Crystal & Symmetry & System & Theory & Remark & Result \\
\hline
amorphous phase of Na$_2$Si$_2$O$_5$ & - & reaction Na-O + NH3 → Na-NH2 + H-O of one molecule with one Na-O bond, at one 2.2 Å bond picked for a low transition state and for a low product, with the attacked Na bonded to 3 O, and the leaving O to 1 Si and 2 Na at angles of 87° and 145° to the bond & rev-vdW-DF2 on r2SCAN+rVV10 geometries & barely checked against measurements; a learned potential made the glass; other bonds change too; probably about 0.2 eV too low, to judge by coupled cluster on molecules; the search is unsure in glasses with a metal & E$_{act}$ with respect to the molecule's most favorable state next to the bond 1.06 eV \\
Mg and Ge co-doped wurtzite AlN (8.33% and 8.33% of cation sites, respectively) & - & stress-free, one quasi-random Al40Mg4Ge4N48 cell, lowest unconstrained path found for polarization reversal in 48 formula units & HSE06 on r2SCAN+rVV10 geometries & not checked against measurements & energy barrier for polarization reversal 85.1 meV per formula unit \\
alpha-quartz GeO$_2$ & P3$_1$21, #152 & fluorine–aluminum defect pair (F$_\text{O}$–Al$_\text{Ge}$), charge -1, spin 1/2, about C1 symmetry, nucleus: O with 2 Ge at 1.73 to 1.76 Å, 3.29 Å from the atom with the most spin & PBEsol on HSE06 geometries & this charge is never the stable one & isotropic hyperfine parameter a for ¹⁷O -15.7 MHz; electron–nuclear dipolar coupling constant T for ¹⁷O (A∥ = A$_{iso}$ + 2T) -0.55 MHz; ¹⁷O C$_Q$ -7.31 MHz; spin-up minus spin-down electron count in the atom's Voronoi cell 0.013 electrons \\
SiICH$_3$(ads) → CH$_3$(ads) + SiI(ads) on C49-TiSi$_2$(021) (Si termination, a < c < b) & - & - & rev-vdW-DF2 & not checked against measurements & ΔE$_{rxn}$ (species adsorbed separately) -0.46 eV \\
the product complex of the gas-phase ligand exchange Nb(N(CH3)2)5 + BH3 → NbH(N(CH3)2)4 + BH2N(CH3)2 & - & singlet & PW6B95-D3(BJ)//ωB97X-D3(BJ) & not checked against measurements & ΔH(298 K) relative to separated reactants -170.4 kJ mol⁻¹ \\
V_Ga near the HfO$_2$/GaN(0001) interface & - & 0.9 Å into the GaN from interface 1, the Ga face, (0001), of GaN against HfO2, at a site bonded to 3 N + 1 O & HISS & one site in one model; a metastable level in HSE06; includes a wider rearrangement of the stack; the same calculation in HSE06 missed its lab check & 0/-1 trap level above the GaN valence band edge 1.71 eV \\
the gas-phase dissociative electron attachment e⁻ + Nb(vinyl)Cl4 → Nb(vinyl)Cl3⁻ + Cl & - & - & CCSD(T)//ωB97X-D3(BJ) & not checked against measurements; some of this molecule's thresholds have a large triples correction & thermochemical reaction threshold ΔE(0 K) 0.90 eV \\
Ir & Fm-3m & adsorbed atomic N on the (111) surface, unreconstructed, with the B step (close-packed, with a triangular microfacet), on the vicinal (332) surface with terraces 12.5 Å wide, one N per 8.1 Å of step, with N at the step, bonded to 2 Ir of the step's edge & PBEsol & not checked against measurements & energy relative to the most stable terrace site -0.38 eV \\
CH$_3$CCH on Al/Cu-terminated θ-CuAl$_2$(101) & - & - & rev-vdW-DF2 & this method missed its lab check on binding energies & Gibbs adsorption energy within the harmonic approximation at 200 °C and 10 Pa -0.62 eV; Gibbs adsorption energy within the harmonic approximation at 300 °C and 10 Pa -0.36 eV; Gibbs adsorption energy within the harmonic approximation at 400 °C and 10 Pa -0.10 eV \\
Hf$_{0.5}$Zr$_{0.5}$O$_2$:(Ge,Ce) in the polar Pca2₁ phase, on 3.12% and 3.12% of cation sites respectively & - & stress-free, one quasi-random Hf15Zr15GeCeO64 cell, single domain, axis 1 the long one and 3 along the polarization as counted from fluorite & PBEsol & not checked against measurements & C44 81 GPa; C55 79 GPa; C66 116 GPa \\
solid Zr(C5Me5)2H2 & - & molecular crystal, space group P21212, 8 formula units per primitive cell & rev-vdW-DF2 & - & mean bond length ⟨d(Zr–C)⟩ 2.521 Å; minimum intermolecular C–H distance 2.58 Å; shortest nonbonded C...C distance between molecules 3.24 Å; shortest nonbonded H...H distance between molecules 2.25 Å \\
wurtzite AlN & P63mc & Hf on Al's site next to Hf on Al's site, charge 0, spin 1, about Cs symmetry, nucleus: Al with 4 N at 1.88 to 1.89 Å, 3.27 Å from the atom with the most spin, mean of 2 alike & PBEsol on HSE06 geometries & the ground state is unsure & ²⁷Al C$_Q$ 1.62 MHz; spin-up minus spin-down electron count in the atom's Voronoi cell 0.009 electrons \\